Computed values

[r2SCAN on r2SCAN+rVV10 geometries] adsorbate-free Ir(111), surface Ir atom (bonded to 9 Ir, and to O of the adsorbate; level with the adsorbate-free surface's top heavy atom; one of 4 alike) beside reacted RuO4 (split into O3Ru (on Ir) and O (on Ir)), coverage 0.98 × 10¹⁴ cm⁻² (remark: other products may be lower): atoms-in-molecules (AIM) charge on Ir in the ground state = 0.20 e, net Bader charge of the core-ionized iridium atom, core-hole charge included = 0.04 e, range of initial-state Ir 4f7/2 core-level shifts among like atoms (max − min) = 0.25 eV